Computed values

## MgTi₂O₄ (I4₁/amd, tetragonal), cadmium substitutional on titanium (Cd(Ti)), 1 in 8
DFT (PBEsol) results
remark: doubtful
substitution energy: 3.85 eV

## RhTe₆Br₃ (R3̄c, rhombohedral), iodine substitutional on bromine (I(Br)), 1 in 12
rVV10 results
substitution energy: 0.26 eV

## In₂Al₂NP₃ (P3m1, trigonal), neutral missing indium atom (v(In)) (next to 3 N and 1 P), 32-atom cell
DFT-LDA results
remark: doubtful: the moment doesn't fit the electron count, so bands are partly filled on this k-mesh
net spin moment of the cell: 1.448 μB
largest spin moment on one atom: 0.370 μB

## Ta₃W₂Fe (P4/mmm, tetragonal)
N12 results
density of states within about 0.4 eV of the Fermi level: 0.701 states/eV per atom
spin polarisation near the Fermi level: 16.80 %
largest spin moment on one atom: 0.856 μB